interstitial Li in amorphous W₆₄B₂₀N₁₆, largest-void insertion with ionic relaxation, mean of the per-site values by DFT-r2SCAN (remark: not checked against measurements; a learned potential made the glass; the glass settled further at some sites) => formation energy in the Li-rich limit (bulk Li reference) -0.37 eV
(Sr, Sn) co-doped layered hexagonal GaN with 12.5% Sr and 12.5% Sn on the cation sites, layers held flat, unstressed, disorder represented by a single Ga₃₆Sr₆Sn₆N₄₈ quasirandom cell by r2SCAN+rVV10 (remark: the same calculation in HSE06 missed its lab check) => calculated energy band gap (counting any defect levels) 0.66 eV
reaction SiH3CH3* → CH3* + SiH3* on Co/Si-terminated CoSi(100) precovered with 1.9 (EtCp) per nm², 1.56 nm² of surface per periodic cell by harmonic transition-state theory on RPBE//rev-vdW-DF2 => log₁₀(k_−1/s⁻¹), reverse step, per site with θ = 1 for each reacting adsorbate, T = 300 °C 3.9, log10(s_r) at 300 °C, with s_r the reactive sticking coefficient without blocking by the layer -10.9
reaction Ni(Cp)* → Ni* + (Cp)* on Ni/Si-terminated NiSi(111) precovered with 10.4 O per nm², 1.16 nm² of surface per periodic cell by RPBE//rev-vdW-DF2 (remark: the surface itself rearranges; the layer rearranges into a lower form than its reference; an adsorbed state may be short-lived; the layer has a lower arrangement that the search missed; the saddle has no imaginary mode on a rigid slab; counts from the reactant's rearranged layer; the top may be too high, as its layer is in a higher form than the reactant's; the search may have missed a lower arrangement of the layer; may include a further rebuilding of the surface) => transition-state energy relative to the adsorbed reactant 0.28 eV
aqueous Br⁻ association ([Ba(H₂O)₉]²⁺ + Br⁻ = [BaBr(H₂O)₇]⁺ + 2 H₂O) by r2SCAN-D4/SMD//B3LYP-D4 with no outer waters (remark: the same calculation in ωB97M-V/SMD missed its lab check; the method's mean absolute error on like measurements is 10.1 log units) => log10 of the complex formation constant at 25 °C 3.8
fluorine-passivated Si(100)-2×1 surface with one fluorine atom on each dimer atom, etch step (*Si)2(*SiF)SiF → the surface without it + SiF2(g) (SiF2 leaving, with its neighbour's F; doped with As; As in place of a subsurface Si, two bonds from the site), computational cell spanning 1.18 nm² in the surface plane by rev-vdW-DF2//r2SCAN+rVV10 (remark: r2SCAN+rVV10 missed its lab check on desorption; a state is metallic, and so sensitive to the k-mesh; for the first to leave a perfect terrace; for very heavy doping, and the dopant's effect is uncertain by about 0.1 eV) => reaction energy to separated products 3.62 eV
diffusion of the interstitial C along the coincidence interface of Si-terminated CoSi2(111) with β-Si3N4(0001), 4:1 supercell match, relative rotation 0°, with the strain (-1.2% and -1.2%) applied to Si₃N₄ by DFT-r2SCAN (remark: this method missed its lab check; an idealized interface; the defect's lowest form includes an antisite, and might come apart; some host atoms leave their sites in the lowest form; depends on the coverage, as the cell is narrow) => defect segregation energy, E_seg, from the CoSi₂ bulk to the boundary (negative for attraction) -0.91 eV
amorphous In-Ga-Zn oxide (In:Ga:Zn = 1:1:4), Ga atom (with a share of the trapped electrons; neighbours O at 1.93, 2.01, 2.01 and 2.08 Å; nearest metal Ga at 2.65 Å; 1.6 Å from the defect) at an O vacancy (charge 0; the missing O was bonded to 2 Ga and 2 Zn; nearest metals Ga at 1.5 Å, Ga at 1.6 Å, Zn at 2.5 Å, Zn at 2.8 Å and Zn at 3.3 Å) by DFT-r2SCAN (remark: a learned potential made the glass; includes a lasting rearrangement of the glass) => increase in s-electron count within the atomic sphere relative to the same atom without the defect 0.06
(Mg, Si) co-doped layered hexagonal AlN with 8.33% Mg and 8.33% Si on the cation sites, layers held flat, on a wurtzite-phase (0001) template at -1% epitaxial strain, single quasirandom Al₄₀Mg₄Si₄N₄₈ supercell by DFT (LDA) (remark: not checked against measurements) => energy relative to the wurtzite film 468.1 meV per formula unit
(La, P) co-doped anatase TiO₂ (1 La_Ti + 1 P_Ti in 16 f.u.), lowest-energy configuration found, zero stress, space group P1, axes of the ideal anatase cell with a ≤ b by DFT-PBEsol (remark: not checked against measurements) => lattice constant a 3.728 Å, b-axis length 3.870 Å, lattice parameter c 9.843 Å, V_f.u. 35.50 Å^3, largest absolute difference between a cell angle and 90° 0.1 °
the gas-phase dissociative ionization e⁻ + TaCl4(NH2) → TaCl3(NH2) + Cl⁺ + 2 e⁻ by CCSD(T)//ωB97X-D3(BJ) (remark: not checked against measurements) => thermochemical threshold E_th(0 K) 16.83 eV
m-zirconia, niobium–lanthanum defect pair (Nb_Zr–La_Zr), charge +1, spin 1/2, about C1 symmetry, nucleus: Zr with 7 O at 2.01 to 2.50 Å, 2.21 Å from the atom with the most spin by DFT-HSE06 (remark: a lower, rearranged state exists; the isotropic part lacks core polarization) => axial hyperfine parameter b of ⁹¹Zr (defined by A∥ = a + 2b) -0.99 MHz
t-HfO₂ (space group P42/nmc) with 3.12% of the anion sites occupied by Se, unstrained Hf₃₂O₆₂Se₂ supercell by DFT-r2SCAN (remark: not checked against measurements; the tetragonal cell is distorted, and is tetragonal only on average) => min(a_pc, b_pc, c_pc) 5.127 Å, intermediate pseudocubic lattice parameter 5.133 Å, longest pseudocubic lattice constant 5.318 Å
4H-silicon carbide, titanium–sulfur defect pair (Ti_Si–S_C), 4H, q = +2, point group C3v by RPBE at r2SCAN's lattice => mean S–Si distance (defect S to 3 Si neighbours) 2.187 Å
In-Ga-O in the amorphous phase (In:Ga at. ratio 1:2), O atom (bonded to 2 In and 1 Ga at 1.84 to 2.18 Å), quenched, defect-free, sample ID 5 by DFT-r2SCAN (remark: such values missed their lab check; a learned potential made the glass) => NQCC C_Q for ¹⁷O 6.08 MHz, electric field gradient asymmetry parameter 0.43
quartz (silica) [#154], sulfur–fluorine defect pair (S_O–F_O), spin state with total moment 1 μB for defect charge 0 and 0 μB for defect charge -1, metastable form of the defect at charge -1 by DD-r2SCAN (remark: one charge is never the lowest (negative U)) => (0/−1) thermodynamic transition level above the valence band edge 7.68 eV, (0/−1) thermodynamic transition level below the conduction band edge 2.90 eV
wet chemical oxidation of the Cd-S bond in CdS (cluster model Cd(OH)(H₂O)₂-SH) by aqueous Br₂, with 3 extra water molecules treated explicitly, 1 mol L⁻¹ etchant, oxidation via a multistep mechanism by B3LYP-D4/C-PCM (remark: this method missed its lab check; the metal has fewer neighbors than in many solids, so may react far more easily than its film; the metal may hold too few waters; ωB97M-V's barriers on metals are below measured ones) => ΔG at 25 °C from the lower to the upper of the two points defining the ωB97M-V barrier 51.0 kJ mol⁻¹
cubic rhodium aluminide [#221], isolated 5.05 nm thick (110) slab, at 300 K, for charge transport in the [11̄0] direction in a slab of 24 atomic planes by RPBE on rescaled r2SCAN geometries (remark: not checked against measurements) => Sharvin conductance per unit width 24.9 G₀/nm, area-normalized ballistic conductance 0.376 ×10¹⁵ S/m², conductance per unit cross section relative to bulk in the ballistic limit 0.897, electrical conductivity normalized to the bulk value for the same constant relaxation time 0.771
In-Ga-O in the amorphous phase (In:Ga at. ratio 1:1), In atom (bonded to 5 O; 3.89 Å from the defect) at interstitial H (charge +1; as a hydroxyl; nearest metals Ga at 2.3 Å, Ga at 2.4 Å, Ga at 2.7 Å, Ga at 2.8 Å and In at 2.9 Å) by LAK on r2SCAN geometries (remark: such values missed their lab check, which had only other elements; a learned potential made the glass) => ¹¹⁵In quadrupolar coupling constant C_Q 262 MHz
the reaction Mo(CH2CHCH2)Cp(CO)2* → Mo(cyclo[CCHCHCHCH])(CH2CHCH2)(CO)2* + H* on Mo(321) precovered with 10.8 H per nm², 1.67 nm² cell by harmonic transition-state theory on r2SCAN+rVV10//rev-vdW-DF2 (remark: the same calculation in rev-vdW-DF2 missed its lab check on clean surfaces' barriers; the barrier may be too high, as the path starts above the reactants' lowest state; the barrier may be too low, as DFT didn't follow the whole path; may be too fast, as any rise to the separated fragments isn't counted) => log10(s_r) at 300 °C, with s_r the reactive sticking coefficient without blocking by the layer 0.0
magnesium-doped GaAlAs₂ (P-4m2) containing 6.8×10²⁰ cm⁻³ of substitutional Mg_Al (6.25% of that sublattice), atomically ordered alloy, neutral dopants on a regular lattice, r2SCAN cell of the dopant-free crystal, SOC off by DFT-r2SCAN (remark: the same calculation in HSE06 missed its lab check) => shift of the absorption edge to higher energy 0.223 eV, hole optical effective mass 0.504 m_0, unscreened plasma energy ħω_p 1.37 eV
In-Ga-Zn oxide (amorphous, 10:1:1 metal atomic ratio), O atom (bonded to 2 In and 1 Ga at 1.85 to 2.20 Å), quenched, defect-free, sample ID 7 by HSE06 on r2SCAN geometries (remark: such values missed their lab check; a learned potential made the glass) => NQCC C_Q for ¹⁷O 5.55 MHz
In-Zn-O in the amorphous phase (In:Zn at. ratio 1:3), O atom (bonded to 2 In and 1 Zn; 3.48 Å from the defect) at an O vacancy holding one H (charge +1; as H on metal; the missing O was bonded to 3 In and 1 Zn; nearest metals In at 2.0 Å, In at 2.3 Å, Zn at 2.6 Å, In at 2.7 Å and In at 3.6 Å) by HSE06 on r2SCAN geometries (remark: such values missed their lab check; a learned potential made the glass) => NQCC C_Q for ¹⁷O 4.88 MHz
O vacancy near the o-HfO₂(100)/a-SiO₂ interface, z = 1.9 Å into a-SiO₂ (z = 0 at interface 1), bonding neighbors: 2 Si by DFT-r2SCAN (remark: one site in one model; the defect moves or rebonds away from this site; not converged with the cell's size; the same calculation in HSE06 missed its lab check) => position of the +2/0 level above the valence-band top of orthorhombic HfO₂ 1.43 eV